DFT results

Compound	Symmetry	System	Method	Result
MnCu7	Fm-3m	Mn 2p core level, reference: ferromagnetic MnP, in space group 62	r2SCAN	BE relative to EF 638.83 eV; ΔBE 0.13 eV; initial-state contribution to the binding energy shift -0.28 eV; screening contribution to ΔEB 0.41 eV
La₂AgS₄	#14	-	r2SCAN	mean on-site force constant Φii of Ag 72 N/m; mean on-site force constant Φii of La 108 N/m; mean on-site force constant Φii of S 106 N/m